Cl-covered Cu(100) at a coverage of 3.9 Cl atoms/nm², starting from the clean surface, A = 1.01 nm² per surface cell by r2SCAN+rVV10 => mean Bader charge (added Cl bonded to 4 Cu) -0.56 e, mean Cl-Cu bond length (added Cl bonded to 4 Cu) 2.449 Å